Simulation summary

| Compound | Space group | System | Functional | Calculated VBM–CBM gap [eV] |
|---|---|---|---|---|
| GeSi4C5 | R3m | keeping the SnSi4C5 lattice | GFN1-xTB (tight binding) | 2.3 |